We ran r2SCAN meta-GGA on Sn8S5SeTe2 (space group P2/m) and found that its average distance from the Sn site to its 6 nearest neighbors is 2.992 Å.